crystal, system, theory, remark, result
all-amorphous Al₂O₃-on-SiO₂ stack, Al atom (bonded to 5 O at 1.74 to 1.90 Å; 2.5 Å from the defect's centre; 4.8 Å into the amorphous Al2O3 from the interface) at an O vacancy (charge +2; 3.7 Å into the amorphous Al2O3 from the interface) in a stack, PBEsol ΔSCF on HSE06 geometries, atoms' shifts narrowly missed their lab check; one small model of the interface; includes a wider rearrangement of the stack; the frozen core made Al's shifts 12% off in test molecules, "ΔEB(Al 2p) referenced to the average line position inside the a-Al₂O₃ layer without the defect 0.87 eV; aluminum 2p chemical shift excluding final-state screening, referred to the average photoemission line inside the amorphous Al₂O₃ film without the defect 0.95 eV; core-hole screening part of the aluminum 2p XPS peak shift from the mean position inside the defect-free amorphous Al₂O₃ layer -0.08 eV"
adsorbate-free W (110) facet, "S atom (bonded to 4 W of the surface) of reacted SOCl2 (split into S (on W), O (on W) and 2 × Cl (on W)), surface coverage 0.88 nm⁻²", r²SCAN ΔSCF on r²SCAN+rVV10 geometries, "its lab check passed, but had no case like this; other products may be lower", "S 2p3/2 BE (vs. EF, one-point calibration to experiment) 161.92 eV"